First-principles data

- tricalcium tungstate (space group No. 148): r2SCAN meta-GGA density ρ 4.79 g/cm³, energy above the lowest-energy combination of other phases -54 meV atom⁻¹, cohesive energy 6.19 eV per atom
- Ba3La4O9 (space group R3): r2SCAN meta-GGA density ρ 5.83 g/cm³, energy above the lowest-energy combination of other phases 55 meV atom⁻¹, cohesive energy 6.26 eV per atom
- K4Ni3F12 (space group No. 139): r2SCAN+U density ρ 3.65 g/cm³, electronic density of states at the Fermi level N(EF) 0.066 per eV per atom
- Ti3MnN (space group Pm-3m): DFT (PBE) density ρ 5.12 g/cm³, energy above the lowest-energy combination of other phases 147 meV atom⁻¹, cohesive energy 5.74 eV per atom, electronic density of states at the Fermi level N(EF) 0.72 per eV per atom
- CuPaN2 (space group No. 166): r2SCAN+rVV10 density ρ 8.48 g/cm³, energy above the lowest-energy combination of other phases 110 meV atom⁻¹, cohesive energy 6.36 eV per atom
- Fe2Be (space group I4/mcm): DFT (PBE) density ρ 6.71 g/cm³, energy above the lowest-energy combination of other phases 29 meV atom⁻¹, cohesive energy 4.63 eV per atom, electronic density of states at the Fermi level N(EF) 0.73 per eV per atom
- ordered Ge0.5Si0.5O2 (space group No. 7): r2SCAN+U density ρ 3.07 g/cm³
- HoAgSe2 (space group No. 109): r2SCAN meta-GGA density ρ 7.32 g/cm³, energy above the lowest-energy combination of other phases 35 meV atom⁻¹ [observed: density 7.42 g/cm³ (tetragonal, AgYbS2 type, X-ray)]
- MnFeNi2Sb2 (space group P-4m2): r2SCAN+rVV10 density ρ 7.80 g/cm³, energy above the lowest-energy combination of other phases 56 meV atom⁻¹, cohesive energy 4.19 eV per atom, electronic density of states at the Fermi level N(EF) 0.45 per eV per atom
- LiLaRhO4 (space group No. 140): r2SCAN meta-GGA density ρ 5.67 g/cm³, energy above the lowest-energy combination of other phases 265 meV atom⁻¹, cohesive energy 5.15 eV per atom
- Rh6Cd2B (space group No. 225): r2SCAN meta-GGA density ρ 11.10 g/cm³, cohesive energy 4.73 eV per atom, electronic density of states at the Fermi level N(EF) 0.76 per eV per atom
- VCrC2 (space group No. 166): r2SCAN meta-GGA density ρ 5.93 g/cm³, energy above the lowest-energy combination of other phases 93 meV atom⁻¹, cohesive energy 6.06 eV per atom, electronic density of states at the Fermi level N(EF) 0.31 per eV per atom